First-principles data

## Ba2ScTaSe6 (Fm-3m)
r²SCAN+rVV10 results
band gap pressure coefficient: -25.4 meV/GPa
computed dE_g/d ln V: 1.68 eV
computed dE_g^dir/d ln V: 1.68 eV
hydrostatic bulk modulus: 66.2 GPa

## monoclinic SrCa2Mg2 (No. 11)
r2SCAN results
single-crystal elastic constant C11: 30.3 GPa
single-crystal elastic constant C12: 14.8 GPa
single-crystal elastic constant C13: 20.0 GPa
single-crystal elastic constant C22: 41.9 GPa
single-crystal elastic constant C23: 6.7 GPa
single-crystal elastic constant C33: 38.6 GPa

## C7H5CuN3O2 (Pnma)
r²SCAN+rVV10 results
modulus of the oxygen nuclear quadrupole coupling e²Qq/h: 6.85 MHz
max. NQR freq. (O): 1.82 MHz

## Co2NbIn (Fm-3m)
r2SCAN results
⟨q_Bader⟩(Co): -0.57 e
⟨q_Bader⟩(Nb): 1.03 e
⟨q_Bader⟩(In): 0.11 e

## monoclinic C5H7N3S (No. 14)
r²SCAN+rVV10 results
⟨q_Bader⟩(C): 0.62 e
⟨q_Bader⟩(H): 0.12 e
⟨q_Bader⟩(N): -1.37 e
⟨q_Bader⟩(S): 0.16 e

## tetragonal FeClF (No. 131)
r²SCAN+U shifted to the HSE06 gap results
direct absorption onset at α = 1 μm⁻¹: 4.39 eV
computed absorption threshold measured from the band-gap energy: 0.05 eV
direct absorption onset at α = 10 μm⁻¹: 4.97 eV
linear absorption coefficient (direct transitions, 589 nm): 0.00 per μm
maximum theoretical PV efficiency for a 0.5-micrometer-thick absorber (direct absorption only): 0.0 %

## rhombohedral LaYGeSe (No. 160)
r²SCAN+rVV10 results
reflectance dip wavelength: 580 nm
minimum reflectance of the dip: 31 %

## rhombohedral Y2RhZn16 (No. 160)
r2SCAN results
plasma frequency ωp: 3.24 eV
√⟨v_F²⟩: 3.81 ×10⁵ m/s
bulk resistivity × electron mean free path: 20.0 ×10⁻¹⁶ Ω m²
minimum plasma energy ħω_p: 2.98 eV
maximum Drude plasma frequency: 3.71 eV
ρλ along the most favorable axis: 15.8 ×10⁻¹⁶ Ω m²

## monoclinic Rb2TeBr4F2 (No. 12)
r²SCAN+rVV10 results
energy above hull (E_hull): 72 meV/atom
cohesive energy per atom: 2.95 eV/atom
mass density: 4.19 g/cc
E_form (SOC): -1.623 eV/atom

## NiAs-type titanium monoarsenide (No. 194)
r2SCAN results
single-crystal elastic constant C11: 184 GPa
single-crystal elastic constant C12: 68.0 GPa
single-crystal elastic constant C13: 106 GPa
single-crystal elastic constant C33: 217 GPa
single-crystal elastic constant C44: 118 GPa

## orthorhombic dipotassium tritelluride (K2Te3) (No. 62)
HSE06 results
computed Eg: 1.3 eV

## hexagonal La8CoIn3 (No. 186)
r2SCAN results
Vzz at the Co nucleus: -0.34 ×10²¹ V/m²
ηQ(Co): 0.00
modulus of the cobalt nuclear quadrupole coupling e²Qq/h: 3.45 MHz
max. NQR freq. (Co): 0.738 MHz
Vzz at the In nucleus: -3.30 ×10²¹ V/m²
ηQ(In): 0.40

## orthorhombic V3SiN (No. 63)
r2SCAN results
E_form: -0.9 eV/atom

## monoclinic C6H5IO (No. 14)
r²SCAN+rVV10 results
computed direct gap Eg^dir: 2.65 eV
computed Eg^SOC: 2.44 eV

## orthorhombic La5CoZn2 (No. 55)
r2SCAN results
color coordinate L*: 82
CIE a*: -2
CIE b*: 1
CIE 1976 a,b chroma: 2

## orthorhombic Sm2(CN2)NCl (No. 65)
r2SCAN results
atomic volume: 17 Å^3/atom